(Sr, Sn) co-doped layered hexagonal GaN with 8.33% Sr and 8.33% Sn on the cation sites, layers held flat, zero pressure, one Ga$_{40}$Sr$_{4}$Sn$_{4}$N$_{48}$ SQS by HSE06 on r2SCAN+rVV10 geometries (remark: not checked against measurements) → energy relative to the wurtzite phase 428.7 meV per formula unit
zb-AlN:Dy with Dy on 16.7% of cation sites, zero pressure, one Al$_{40}$Dy$_{8}$N$_{48}$ SQS by HSE06 on r2SCAN+rVV10 geometries (remark: not checked against measurements) → energy relative to the wurtzite phase 81.9 meV per formula unit
(Zn, Hf) co-doped layered hexagonal GaN with 8.33% Zn and 8.33% Hf on the cation sites, layers held flat, zero pressure, one Ga$_{40}$Zn$_{4}$Hf$_{4}$N$_{48}$ SQS by LDA (remark: not checked against measurements) → energy relative to the wurtzite phase 358.0 meV per formula unit
zinc blende GaN co-doped with 12.5% Mg and 12.5% Zr on the cation sites, zero pressure, one Ga$_{36}$Mg$_{6}$Zr$_{6}$N$_{48}$ SQS by PBEsol (remark: not checked against measurements) → energy relative to the wurtzite phase 16.4 meV per formula unit
cubic rocksalt (B1) Al$_{0.75}$Sc$_{0.25}$N doped with hafnium on 6.25% of the cation sites, charge-balanced by vacancies on 2.08% of the cation sites, zero pressure, one Al$_{32}$Sc$_{12}$Hf$_{3}$N$_{48}$ SQS by PBEsol (remark: the same calculation in r2SCAN+rVV10 missed its lab check) → energy relative to the wurtzite phase 34.8 meV per formula unit
Sc-doped rocksalt AlN with 16.7% of the cation sites substituted, zero pressure, one Al$_{40}$Sc$_{8}$N$_{48}$ SQS by PBEsol (remark: the same calculation in r2SCAN+rVV10 missed its lab check) → energy relative to the wurtzite phase 134.8 meV per formula unit
(Ca, Zr) co-doped layered hexagonal AlN with 12.5% Ca and 12.5% Zr on the cation sites, layers held flat, zero pressure, one Al$_{36}$Ca$_{6}$Zr$_{6}$N$_{48}$ SQS by r2SCAN+rVV10 (remark: not checked against measurements) → energy relative to the wurtzite phase 168.5 meV per formula unit
rock salt GaN with Mg on 16.7% of the cation sites and Zr on 16.7% of the cation sites, stress-free, one quasi-random Ga32Mg8Zr8N48 cell by LDA (remark: the same calculation in r2SCAN+rVV10 missed its lab check) → energy relative to the wurtzite phase 370.2 meV per formula unit
Y-doped rocksalt Al$_{0.83}$Sc$_{0.17}$N with 2.08% of the cation sites substituted, zero pressure, one Al$_{39}$Sc$_{8}$YN$_{48}$ SQS by HSE06 on r2SCAN+rVV10 geometries (remark: the same calculation in r2SCAN+rVV10 missed its lab check) → energy relative to the wurtzite phase 221.1 meV per formula unit
Sc-doped rocksalt GaN with 41.7% of the cation sites substituted, zero pressure, one Ga$_{28}$Sc$_{20}$N$_{48}$ SQS by r2SCAN+rVV10 (remark: this method missed its lab check) → energy relative to the wurtzite phase 235.5 meV per formula unit
rock salt GaN with Yb on 25% of the cation sites, stress-free, one quasi-random Ga36Yb12N48 cell by HSE06 on r2SCAN+rVV10 geometries (remark: the same calculation in r2SCAN+rVV10 missed its lab check) → energy relative to the wurtzite phase 583.0 meV per formula unit
Sc-doped rocksalt AlN with 50% of the cation sites substituted, zero pressure, one Al$_{24}$Sc$_{24}$N$_{48}$ SQS by LDA (remark: the same calculation in r2SCAN+rVV10 missed its lab check) → energy relative to the wurtzite phase -204.0 meV per formula unit